Compound; Symmetry; System; Theory; Remark; Result
clean NiAl(110) surface; -; Si atom (bonded to O and 3 C) of intact adsorbed SiMe3(OMe), adsorbed at a surface density of 1.08 × 10¹⁴ per cm²; RPBE ΔSCF on r2SCAN+rVV10 geometries; "its lab check passed, but had no case like this; the hole is probably overscreened in this small cell"; BE(Si 2p3/2) relative to the Fermi edge with single-line experimental calibration 101.75 eV
bare copper(111); -; "reaction AlMe2(OiPr) → AlMe(OiPr)* + Me* (AlMe2(OiPr) = isopropoxodimethylaluminium) at a full inhibitor layer of butanethiol (bound by BuSH → C4H9S* + ½ H2; 6.1 per nm²), less one molecule per cell,, simulation cell cross-section 1.48 nm²"; r2SCAN+rVV10; -; "d(Al–C) of the reacting pair at the TS 2.22 Å; d(Al–Cu) of the reacting pair at the TS 2.87 Å; d(C–Cu) of the reacting pair at the TS 2.09 Å"
W(110)–amorphous Al2O3–W(110) junction with O added at an areal density of 6.2 nm⁻²; -; model's only Al atom bonded to six O in the amorphous Al2O3 in a stack; PBEsol on r2SCAN geometries; "atoms' shifts narrowly missed their lab check; one small model of the interface; the stack has a lower, rebuilt form; the shift's zero is unsure by a few tenths of an eV; the frozen core made Al's shifts 12% off in test molecules"; initial-state Al 2p binding-energy shift (relative to the mean line 3 to 5.5 Å from the metal in the amorphous Al2O3) 0.37 eV
NbCl5/Si(100)-(2×1) with OH and H on opposite ends of each dimer and every OH on the same side of the row; -; molecular adsorbate, areal density 0.85 nm⁻²; ωB97M-V//r2SCAN+rVV10; not checked against measurements; E_slab+ads − E_slab − E_ads,free -1.51 eV
interstitial H in amorphous In-Ga-Zn-O with an In:Ga:Zn atomic ratio of 1:1:2; -; mean over 9 sites with 1 In and 1 Zn nearby; DFT-HSE06; "a learned potential made the glass; not checked against measurements; in r2SCAN it would probably ionise first at some sites"; lowest elementary-step migration energy of metal-bound H to another metal, charge -1 0.80 eV
an isolated pair of neutral Ne and Ca atoms; -; lowest electronic state found, relative to the separate atoms; scalar-relativistic LDA; not checked against measurements; "V(r = 0.9 Å) 69.02 eV; V(r = 1 Å) 47.30 eV; V(r = 1.1 Å) 32.50 eV; V(r = 1.2 Å) 21.90 eV; V(r = 1.3 Å) 14.42 eV; V(r = 1.4 Å) 9.321 eV"
glassy InGaZnO4; -; "O atom (bonded to 1 In, 1 Ga and 1 Zn; 2.84 Å from the defect) at an O vacancy holding one H (charge -1; as H on metal; the missing O was bonded to 2 In, 1 Ga and 1 Zn; nearest metals In at 1.6 Å, In at 2.0 Å, Zn at 2.2 Å, Ga at 3.3 Å and Ga at 3.4 Å)"; HSE06 on r2SCAN geometries; "such values missed their lab check; a learned potential made the glass; metals trap two of the electrons, and in HSE06 such forms are almost never as stable as charge +1"; ¹⁷O C_Q 4.24 MHz
methylated amorphous SiO2 (a model of SiOCH), with 2.8 Si-CH3 and 1.4 OH per nm², carrying the product of O-H* + Ru(dmbd)(CO)3 → O-Ru(CO)3(dmbd·H)*; -; H2 adsorbed, simulation cell cross-section 1.45 nm²; transition-state theory on HSE06-D3(BJ)//r2SCAN+rVV10; "not checked against measurements; one patch of a glass that a learned potential made; the slab may have a lower form"; "log10 of the rate coefficient for molecular desorption in s⁻¹ at 150 °C 12.7; log10 of the rate coefficient for molecular desorption in s⁻¹ at 250 °C 12.7; log10 of the rate coefficient for molecular desorption in s⁻¹ at 350 °C 12.6; log10 of the rate coefficient for molecular desorption in s⁻¹ at 450 °C 12.6"
thermal ALD of Ir on Ir(111) using IrH(CO)4 and H2; -; doses: 10 Pa for 2 s then 100 Pa for 10 s, with 5 s purges; a mean-field microkinetic model on RPBE//rev-vdW-DF2 (worse than guessing on published processes); "this model missed its lab check; the model has no sink for the precursor's carbon, so any that stays limits growth"; bottom of the ALD process temperature window, scan of 50–400 °C 50 °C
CHCHCHC adsorbed on N/Ti-terminated TiN(100); -; -; rev-vdW-DF2; -; "sum of net atomic Bader charges over the adsorbate -0.67 e; Δφ on adsorption at 1.07 nm² per adsorbate 0.50 eV; highest-frequency harmonic mode of the adsorbate 3040 cm-1"
gaseous C2H5F; -; name: fluoroethane; r2SCAN-D4//ωB97X-D3(BJ); -; adiabatic ionization energy (AIE) 11.11 eV
reaction dmpd* → CH3C(CH)CHC(CH2)CH3* + H* on Ru(0001); -; dmpd: 2,4-dimethylpentadienyl; optB88-vdW//rev-vdW-DF2; not checked against measurements; reaction energy for separately adsorbed reactants and products -0.41 eV
Na adatom on free-standing 1L 1H-WS2 with one V_W point defect; -; TS for passing through the sheet; r2SCAN+rVV10; -; "out-of-plane distance from the centre plane of the sheet 1.67 Å; electrons lost by Na according to Bader charge analysis 0.83 e; Hirshfeld spin population of Na, N↑ − N↓ 0.01 μB; net spin magnetization 1 μB; distance of closest approach between Na and S atoms 2.38 Å; deformation energy of the sheet 1.29 eV"
amorphous In-Ga-Zn-O (In:Ga:Zn = 10:1:1); -; "O atom (of a hydroxyl; neighbours In at 2.07 Å (which has 6 O), In at 2.26 Å (6 O); H at 0.984 Å; 0.98 Å from the defect) at interstitial H (charge +1; as a hydroxyl; nearest metals Ga at 2.4 Å, In at 2.6 Å, In at 2.9 Å, In at 3.1 Å and In at 3.3 Å), spectral broadening 1 eV, measured ZnO peak used as the energy calibration standard"; r2SCAN with half a core hole; "such values missed their lab check; a learned potential made the glass; includes a lasting rearrangement of the glass"; "O K-edge absorption onset at a cross section of 0.25 Mb 532.76 eV; O K-edge XAS centroid (528–548 eV) 539.92 eV; O K-edge XANES peak energy (peak 1 of 2) 535.8 eV; position of the 2nd of 2 oxygen K-edge absorption peaks 541.1 eV"
bond scission in MoO(NH3)Cl2* to give MoOCl2* and NH3* on a β-Mo2N(001) slab terminated by Mo and N atoms; -; -; r2SCAN+rVV10//rev-vdW-DF2; "this method puts whole depositions too far uphill; the program warned about an electronic state"; reaction energy for separately adsorbed reactants and products 0.03 eV
amorphous Ga-Zn oxide (Ga:Zn = 1:1); -; "Ga atom (neighbours O at 1.83, 1.83, 1.85 and 1.87 Å; nearest metal Ga at 2.77 Å; 4.59 Å from the defect) at an O vacancy (charge +1; the missing O was bonded to 2 Ga and 1 Zn; nearest metals Ga at 1.8 Å, Zn at 2.0 Å, Ga at 2.7 Å, Ga at 3.5 Å and Ga at 3.6 Å)"; DFT-r2SCAN; "not checked against measurements; a learned potential made the glass; this method's Ga and In couplings were 30 to 70% too small in two measured radicals; the isotropic part lacks core polarization; this form is never the stable one in HSE06"; "a_iso for ⁶⁹Ga 19.9 MHz; ⁶⁹Ga hyperfine tensor principal component with the smallest absolute value 18.6 MHz; gallium-69 principal hyperfine parameter A of intermediate magnitude 19.1 MHz; ⁶⁹Ga hyperfine principal value (largest in magnitude) 22.0 MHz"
hydroxylated hexagonal-phase La2O3 (0001) (OH coverage = 10.0 nm⁻²); -; reaction O-H* + MoO2Cl2 → O-MoO2Cl* + HCl (first ligand exchange), periodic surface cell, 1.20 nm²; HSE06-D3(BJ)//r2SCAN+rVV10; not checked against measurements; "reaction energy from separated reactants to separated products -1.64 eV; reaction energy at the most stable site found, from separated reactants to separated products -1.82 eV; reaction energy excluding product desorption (separated reactants to adsorbed products) -2.01 eV; E_des of the gaseous product 0.37 eV"
wurtzite-type GaN with calcium substituted on 16.7% and silicon on 16.7% of the cation sites; -; (0001)-oriented film at -2% biaxial strain, single Ga32Ca8Si8N48 special quasirandom structure; DFT-r2SCAN; not checked against measurements; longitudinal wave velocity along the c axis at constant electric displacement 7.72 km s⁻¹
non-polar orthorhombic Hf0.5Zr0.5O2 (space group Pbcn) co-doped with 12.5 cat.% Al and 12.5 cat.% Ta; -; σ = 0, single SQS configuration, Hf12Zr12Al4Ta4O64; r2SCAN+rVV10; -; "mean Bader net atomic charge on aluminum 2.60 e; mean Bader net atomic charge on hafnium 2.73 e; mean Bader net atomic charge on zirconium 2.70 e; mean Bader net atomic charge on tantalum 3.04 e; mean Bader net atomic charge on oxygen -1.37 e"
the gas-phase dissociative electron attachment e⁻ + Rh(allyl) → Rh⁻ + allyl; -; -; CCSD(T)//ωB97X-D3(BJ); "not checked against measurements; some of this molecule's thresholds have a large triples correction; an atom's spin-orbit lowering may be too small"; 0 K thermochemical threshold energy 2.13 eV
an O vacancy in amorphous In-Ga-Zn oxide (In:Ga:Zn = 1:2:1); -; 171-atom sample no. 3; HSE06 (relaxed in HSE06); "a learned potential made the glass; not checked against measurements; the highest saddle's energy is only estimated; corrected for the glass's own relaxation"; long-range diffusion barrier relative to the most stable site, q = +2 1.58 eV
4-layer stack of H-MoTe2 in AbA BcB CbC AcA stacking; -; registry given bottom first, anions in caps; r2SCAN+rVV10; not checked against measurements; "projected weight of the lowest-energy conduction band state on layer 1 from the bottom 16 %; projected weight of the lowest-energy conduction band state on layer 2 from the bottom 34 %; projected weight of the lowest-energy conduction band state on layer 3 from the bottom 34 %; projected weight of the lowest-energy conduction band state on layer 4 from the bottom 16 %"
Ta5As4; I4/m; r2SCAN structure; DFT-PBEsol; -; Fermi velocity averaged over the Fermi surface 4.07 ×10⁵ m/s
amorphous TiO2 with 4.1 OH per nm²; -; RuO4 adsorbed, 1.46 nm² cell; HSE06-D3(BJ)//r2SCAN+rVV10; "not checked against measurements; one patch of a glass that a learned potential made"; molecular ΔE_ads (negative for binding) -0.60 eV